Simulation summary

Crystal; Symmetry; Case; Functional; Remark; Result
Hf₂N₂S; Immm, orthorhombic; mobile electrons; r2SCAN + spin-orbit coupling; -; "Seebeck coefficient (1e+18 cm⁻³ doping, 600 K) -635 μV K⁻¹; Seebeck coefficient (1e+19 cm⁻³ doping, 600 K) -438 μV K⁻¹; Seebeck coefficient (1e+20 cm⁻³ doping, 600 K) -252 μV K⁻¹; Seebeck coefficient (1e+21 cm⁻³ doping, 600 K) -122 μV K⁻¹"
Sr₃CoScO₆; R3̄c, rhombohedral; -; r2SCAN+U; -; "single-axis rms displacement u_rms (Sr, 298 K) 0.070 Å; single-axis rms displacement u_rms (Co, 298 K) 0.055 Å; single-axis rms displacement u_rms (Sc, 298 K) 0.060 Å; single-axis rms displacement u_rms (O, 298 K) 0.075 Å"
Ag₂C₂O₅; P1, triclinic; -; r²SCAN; -; "F_vib(50 K) 94 meV/atom; F_vib(100 K) 90 meV/atom; F_vib(200 K) 74 meV/atom; F_vib(298 K) 52 meV/atom; F_vib(600 K) -48 meV/atom; F_vib(1000 K) -230 meV/atom"
ZnHfN2; I-42d; electrons; HSE06 + spin-orbit coupling; -; "largest ratio of power factor to scattering time at 600 K with a thermopower of at least 100 μV/K in magnitude 9.3 ×10¹⁰ W/(m K² s); largest ratio of power factor to scattering time at 900 K with a thermopower of at least 100 μV/K in magnitude 21 ×10¹⁰ W/(m K² s)"
Sc₆NiTe₂; P6̄2m, hexagonal; -; r²SCAN; -; "F_vib(50 K) 28 meV/atom; F_vib(100 K) 24 meV/atom; F_vib(200 K) 4 meV/atom; F_vib(298 K) -27 meV/atom; F_vib(600 K) -166 meV/atom; F_vib(1000 K) -410 meV/atom"
SiP₂O₇; P6₃/m, hexagonal; hole carriers; HSE06 + spin-orbit coupling; -; "Seebeck coefficient (1e+18 cm⁻³ doping, 900 K) 831 μV K⁻¹; Seebeck coefficient (1e+19 cm⁻³ doping, 900 K) 633 μV K⁻¹; Seebeck coefficient (1e+20 cm⁻³ doping, 900 K) 435 μV K⁻¹; Seebeck coefficient (1e+21 cm⁻³ doping, 900 K) 237 μV K⁻¹"
Ag₃AuS₂; R32, rhombohedral; -; r²SCAN; -; "nearest-neighbour bond length d(Au–S) 2.30 Å; nearest-neighbour bond length d(Ag–S) 2.41 Å"
Ag₂InAlTe₄; I4̄, tetragonal; -; r2SCAN+rVV10; -; "phonon cutoff frequency 317 cm⁻¹; highest long-wavelength LO phonon frequency ω_LO 314 cm⁻¹; average phonon frequency 123 cm⁻¹; Debye temp. (from avg. phonon frequency) 236 K; widest phononic band gap 114 cm⁻¹; phonon zero-point energy E_ZP 22.9 meV/atom"
SnP₂Se₃S₃; R3, rhombohedral; -; r2SCAN and r2SCAN+rVV10; -; highest polar LO phonon frequency 558 cm⁻¹
Sc5Bi4Te; I4/m; -; PBEsol + spin-orbit coupling; -; ρ(300 K) 27 μΩ cm
Sm₂Ta₂O₇Cl₂; C2/m, monoclinic; -; r²SCAN; without LO-TO splitting; highest-frequency Γ mode without LO–TO splitting 863 cm⁻¹
Ca2AgF6; P-1; -; r²SCAN; -; "single-axis rms displacement u_rms (Ag, 298 K) 0.088 Å; single-axis rms displacement u_rms (Ca, 298 K) 0.089 Å; single-axis rms displacement u_rms (F, 298 K) 0.107 Å"